| Crystal | Space group | System | Theory | Remark | Lowest Γ-point phonon frequency excluding acoustic modes (imaginary reported as negative) [cm^-1] |
|---|---|---|---|---|---|
| SrPbFeNbO6 | F-43m | - | r²SCAN | not the ground state | -122.9 |
| YFeSi | P4/nmm, No. 129 | - | PET-OMat-S (machine-learned potential) | - | 128.2 |
| Cd4TaNbN6 | C2, No. 5 | - | HSE06 | - | 58.43 |
| Rb2AuCuSe2 | C2/m, No. 12 | - | SevenNet-0 (machine-learned potential) | - | 29.76 |
| Ag5Al | P4/mmm, No. 123 | - | HISS | - | 58.80 |
| WMoO6 | R3m, No. 160 | at 6 GPa | revPBE0 | - | -83.79 |
| Cd2AlBiO6 | R3, No. 146 | - | PBEsol | - | 87.18 |
| ScHfZr3 | Cm, No. 8 | - | HSE06 | - | 55.50 |